DFT results

Calculations on BaBeO₄Si (space group Cm, No. 8) with HSE06 hybrid DFT yield a calculated direct gap Eg,dir of 6.394 eV.

Calculations on AsCdSbSn (space group I2₁2₁2₁, No. 24) with PET-OMAD-S (machine-learned potential) yield a formation energy per atom of -0.03 eV/atom.

Calculations on Ge₂Si₃Sn (space group I-4m2, No. 119) (pressure: 1 GPa) with r2SCAN meta-GGA yield a volume per atom of 22.8 Å³/atom.

With AM05, we obtain for CuHfRhSi₂ (space group I-4m2, No. 119) a D(E) averaged from about 0.2 eV below to about 0.2 eV above EF of 0.418 states/eV per atom.